crystal  system  functional  remark  Bader charge of the attacked Ca [e]  Bader charge of the leaving O [e]
amorphous CaMgSi2O6  reaction Ca-O + HF → Ca-F + H-O of one molecule with one Ca-O bond, at one 2.26 Å bond picked as typical, with the attacked Ca bonded to 6 O, and the leaving O to 1 Si and 3 Ca at angles of 90°, 117° and 127° to the bond, before the molecule comes  r2SCAN+rVV10  a learned potential made the glass  1.63  -1.58